DFT results

LiNbO3-type MgSnO₃ | HSE06 | calculated energy gap: 4.23 eV; vs lab value: MgSnO3 (phase not stated): optical gap 3.38 eV (film, direct allowed, spray-deposited from 1:1 Mg:Sn solution, annealed at 500 C, Tauc plot)
Ti2Pd9Pb [P4/mmm], (001) surface | r²SCAN | surface energy per unit area: 1.26 J/m²
trigonal Cu₁₅Te₈ [P3m1] | r2SCAN+rVV10 (remark: with most of the surface rearranged) | elongation of the Wulff shape: 1 | flatness of the crystal's equilibrium form: 1.631 | relative area of the most exposed facet family in the Wulff construction: 46 % | weighted surface energy of the Wulff shape: 0.37 J/m² | formation energy of a 5 nm nanoparticle: 0.010 eV atom⁻¹ | sphericity of the Wulff shape: 0.85
tetragonal ordered In₀.₅Al₀.₅P [I4̄2d] | HSE06 with spin-orbit coupling where it matters, at 300 K | m*_DOS,h (HSE06): 0.96 m₀
tetragonal FeIr₃ [I4/mmm] | r²SCAN | enthalpy of formation: -0.10 eV atom⁻¹
monoclinic AgAu₅ [Cm], (201̄) facet | r²SCAN | surface energy per unit area: 0.86 J/m²
Na2Rh12Si7 [P-6] | r²SCAN | bulk modulus B: 185 GPa
tetragonal MgNb₃Ru₄ [I4/mmm] | RPBE | Ead of H using RPBE: -0.72 eV | Ead of N using RPBE: -1.50 eV | hydrogen adsorption energy minus nitrogen adsorption energy calculated with the RPBE functional: 0.784 eV
triclinic V₇O₁₃ [P1̄] | r²SCAN | bulk modulus B: 212 GPa
Heusler ScNi₂Ga, (110) facet | the study of adsorption in BEEF-vdW (on RPBE's structures) | Bayesian error estimate for the CO adsorption energy (BEEF-vdW): 0.21 eV
tetragonal Ca₃Al₂O₆ [I4/mmm] | a calculation of effective masses (r2SCAN on HSE06's structure, without spin-orbit coupling) | energy separation between the CBM and the opposite-spin conduction band edge: 0.00 eV | energy separation to the next conduction band at the CBM: 1.20 eV | smallest energy separation to the next band among states near the valence band maximum: 0.16 eV | effective hole mass mh* along the direction of smallest mass: 0.72 m₀ | magnitude of the exchange splitting of the valence band edge: 0.00 eV | VB1–VB2 splitting at the VBM: 0.19 eV
rosiaite-type CaSb₂O₆ | r2SCAN+rVV10 | density: 5.30 g cm⁻³ | formation energy ΔEcp relative to the most competing phases: -66 meV atom⁻¹ | crystal binding energy relative to isolated atoms: 4.90 eV atom⁻¹
trigonal Ni₁₅CuSi₂₄ [P3m1], (0001) facet, no spin | r²SCAN | surface energy per unit area: 1.67 J/m²
monoclinic Na₂TiOS₂ [P2₁/c] | r²SCAN | magnetic moment per atom: 0.00 μ_B/atom
tetragonal Li₂AgSn₂ [I4₁/amd], (001) facet | r²SCAN | surface energy per unit area: 0.69 J/m²
monoclinic Sr₃CaRu₂O₉ [P2₁/c] | r²SCAN | bulk modulus B: 138 GPa